crystal, symmetry, system, method, remark, result
HfWO4, "P4/mmm, No. 123", -, DFT (LDA), -, mean density of states in a window of roughly ±0.4 eV centred on EF 0.644 states/eV per atom
spinel FeCr2S4, Fd-3m, "neutral Fe vacancy, 28-atom cell", DFT-PBEsol, -, mean density of states in a window of roughly ±0.4 eV centred on EF 0.488 states/eV per atom; spin polarisation near the Fermi level 77.99 %; M_tot per cell 10.21 Bohr magnetons; maximum atom-resolved spin moment 2.833 Bohr magnetons
antimony, "C2/m, No. 12", "substitutional germanium, +0.75% equibiaxial strain parallel to (11-20), Ge doping level 12.5%", DFT-r2SCAN, doubtful, mean density of states in a window of roughly ±0.4 eV centred on EF 0.312 states/eV per atom
rock-salt yttrium phosphide, -, -, DFT-PBEsol, -, mean density of states in a window of roughly ±0.4 eV centred on EF 0.116 states/eV per atom
ZnSnTe2, "P4/mmm, No. 123", -, LDA (VWN), doubtful, mean density of states in a window of roughly ±0.4 eV centred on EF 0.296 states/eV per atom
Ge9Sn, "R3m, No. 160", -, GFN1-xTB (tight binding), -, mean density of states in a window of roughly ±0.4 eV centred on EF 0.076 states/eV per atom
Pb2NbTiO6, "P4/mmm, No. 123", -, DFT-PBEsol, -, mean density of states in a window of roughly ±0.4 eV centred on EF 0.237 states/eV per atom
LiYGa4, P-6m2, "Hf substituting for Y, 25% Hf", DFT-PBE, doubtful, mean density of states in a window of roughly ±0.4 eV centred on EF 0.228 states/eV per atom
YCd2Si2, "P-3m1, No. 164", -, DFT-r2SCAN, -, mean density of states in a window of roughly ±0.4 eV centred on EF 0.341 states/eV per atom
HfTaSi, "Fmmm, No. 69", "niobium-on-tantalum substitution, dopant: Nb, 12.5%", vdW-DF-C09, -, mean density of states in a window of roughly ±0.4 eV centred on EF 0.535 states/eV per atom
GeSSe, "P-3m1, No. 164", -, PBE+D3(BJ), -, mean density of states in a window of roughly ±0.4 eV centred on EF 0.218 states/eV per atom
Fe2Co3Ni3, "Pmmm, No. 47", "platinum-on-cobalt substitution (next to 2 Co, 4 Fe and 6 Ni), dopant: Pt, 16.7%", DFT-PBE, "doubtful: the average over energy may be far from the value at the Fermi level itself, and can even change the other way", mean density of states in a window of roughly ±0.4 eV centred on EF 0.856 states/eV per atom
YNi2Rh3, "Cmmm, No. 65", -, DFT (LDA), -, mean density of states in a window of roughly ±0.4 eV centred on EF 1.324 states/eV per atom
V5B2Si, "I4/mcm, No. 140", -, DFT-PBEsol, -, mean density of states in a window of roughly ±0.4 eV centred on EF 0.439 states/eV per atom
In5AlN2Sb4, "Pm, No. 6", -, DFT-r2SCAN, -, mean density of states in a window of roughly ±0.4 eV centred on EF 0.148 states/eV per atom
Li4Ag2PbBi, "R3m, No. 160", "indium-on-lithium substitution (next to 4 Ag and 4 Li), on 1 of 16 sublattice sites", DFT (LDA), -, mean density of states in a window of roughly ±0.4 eV centred on EF 0.192 states/eV per atom